Calculated properties

Compound, Symmetry, Functional, Maximum local spin moment [Bohr magnetons]
MnSn₄Te₅, "I4, tetragonal", DFT (PBEsol), 4.157